Simulation summary

Formula, System, Functional, Remark, Energy of the crystal that it was cut from relative to the bulk monoclinic (P21/c) phase [meV per cation]
a free-standing (101) film of 8 cation layers cut from tetragonal (P42/nmc) ZrO2, "indexed on a 3.6 × 3.6 × 5.2 Å cell, with 4 × (O replaced by 2 F) on each face per 45 Å² cell", r2SCAN+rVV10, not checked against measurements, 60.9
isolated slab with 8 metal-atom layers built from bulk ferroelectric Pca21 HfO2 in the (101) orientation, "polar axis c, with 1 H2O taken up on each face per 36 Å² cell", one-shot HSE06 on r2SCAN+rVV10 orbitals and geometries, not checked against measurements, 71.9